Calculated properties

When Ti2GeC (P63/mmc) is measured, the Debye temperature is 728 K (211 MAX phase, from elastic constants). Within r2SCAN0, MAX-phase Ti2GeC is found to have a T_Debye of 650 K.